[HSE06 on r²SCAN geometries] glassy InGaZnO4, O atom (bonded to 1 In and 2 Ga; 3.06 Å from the defect) at interstitial H (charge -1; as H on metal; nearest metals Ga at 1.9 Å, In at 1.9 Å, Ga at 3.2 Å, Ga at 3.2 Å and Ga at 3.4 Å) (remark: such values missed their lab check; a learned potential made the glass; usually not the lowest form at this charge; includes a lasting rearrangement of the glass): ¹⁷O NMR quadrupolar coupling parameter C_Q = 5.18 MHz